1. titanium ruthenium cobalt silicide (Ti2RuCoSi2) (Pmn2_1, no. 31), (100) face, 5.7 Å thick: r²SCAN work function 4.5 eV